Calculated properties

DFT-r2SCAN gives Ag substituting for Al at the Σ5 (310)[001] symmetric tilt grain boundary in NiAl with the CsCl structure (optimal segregation site, A = 0.78 nm² per solute atom) a d_min(Ag-Al) at the Ag solute of 2.45 Å, a d_min(Ag-Ni) at the Ag solute of 2.60 Å, a Bader charge of solute Ag of -0.78 e and a Voronoi volume V_V of solute Ag of 14.0 Å3.